{"compound": "Hf3MoC4", "space_group": "R-3m", "system": "neutral Mo-on-Hf antisite (site 1 of 2), 32-atom cell, from the pure elements", "method": "PBE", "remark": "doubtful: it includes the strain energy of another functional's geometry", "defect formation enthalpy ΔH_f [eV]": 1.98}
{"compound": "RuCo6", "space_group": "C2/m, No. 12", "method": "PBEsol", "volume [Å³/atom]": 10.7}
{"compound": "AlZrNi2In", "space_group": "Cmmm, No. 65", "method": "LDA", "ΔE_f [eV per atom]": -0.38}
{"compound": "hexagonal antiperovskite Ba3NSb", "space_group": "P63/mmc", "system": "(11-20) surface, 15.2 Å film", "method": "HSE06", "conduction band minimum below the vacuum level [eV]": 1.72}
{"compound": "rutile iridium oxide(001) slab", "system": "thickness t = 4.7 Å", "method": "PBE", "vacuum work function [eV]": 4.75}
{"compound": "Mg3ZnO4(110) slab", "space_group": "P4/mmm, No. 123", "system": "thickness t = 4.2 Å", "method": "PBEsol", "surface formation energy [J/m2]": 0.94}
{"compound": "LaSnPb2", "space_group": "P4/mmm, No. 123", "method": "PBE", "remark": "doubtful", "DOS within ~0.4 eV of E_F [states/eV per atom]": 0.593}
{"compound": "YAl2InN4", "space_group": "Pmmm, No. 47", "method": "PBEsol", "calculated E_gap [eV]": 0.93}
{"compound": "PtMn", "space_group": "P4/mmm, No. 123", "system": "Co replacing Mn (CoMn), 1/16 substitution", "method": "PBEsol", "ΔE_sub [eV]": 0.75}
{"compound": "D022 tantalum trialuminide(100) slab", "system": "thickness t = 3.8 Å", "method": "PBEsol", "vacuum work function [eV]": 4.33, "experimental value": "TaAl3 (phase not stated): work function 3 eV (1500 K, approximate)"}
{"compound": "Ti2W3(100) slab", "space_group": "C2/m, No. 12", "system": "thickness t = 19.3 Å", "method": "rev-vdW-DF2", "DOS within ~0.2 eV of E_F [states/eV per atom]": 1.124}
{"compound": "ScAlSe3", "space_group": "P3m1, No. 156", "system": "Sn replacing Al (SnAl), 1/7 substitution", "method": "LDA", "remark": "doubtful: it includes the strain energy of another functional's geometry", "ΔE_sub [eV]": 2.21}
{"compound": "Al6N5P", "space_group": "P3m1, No. 156", "system": "neutral N vacancy (VN) (site 1 of 5), 36-atom cell, chemical potentials of the pure elements", "method": "revPBE", "remark": "doubtful: it includes the strain energy of another functional's geometry", "defect formation enthalpy ΔH_f [eV]": 5.34}
{"compound": "Ge2Sb4SeTe7", "space_group": "Cm, No. 8", "system": "sheet, 1 monolayer", "method": "rev-vdW-DF2", "cleavage energy [J/m2]": 0.40}
{"compound": "Sc3In2N5", "space_group": "I4/mmm", "system": "(110) surface, 4.5 Å film", "method": "PBEsol", "E_vac − E_VBM [eV]": 4.11}
{"compound": "WReO6", "space_group": "P4/mmm, No. 123", "system": "Ta replacing W (TaW), 1/4 substitution", "method": "PBE", "remark": "doubtful", "DOS within ~0.4 eV of E_F [states/eV per atom]": 0.153}